First-principles data

When the bond scission H2O(a) → OH(a) + H(a) on Ru(0001) with an ethylbenzene adlayer of 1.3 molecules/nm² (1.59 nm² cell, PhEt: ethylbenzene) is calculated with harmonic transition-state theory on rev-vdW-DF2 (remark: this method missed its lab check on clean surfaces' barriers), the log10 k_fwd (s⁻¹) at 200 °C is 8.3, the log10 k_fwd (s⁻¹) at 300 °C is 9.1, the log10 k_fwd (s⁻¹) at 400 °C is 9.6 and the log10(k_rev/s⁻¹) at 300 °C, per site at unit coverages is 4.6.